DFT results

Q: What does DFT (PBEsol) give for monoclinic ZnGeSi2O7 (C2, no. 5) (using the ZnSnSi2O7 cell parameters)?
A: The average nearest-neighbor distance ⟨d$_{NN}$⟩ is 1.720 Å and the mean distance between the germanium site and the 6 closest atoms is 1.964 Å.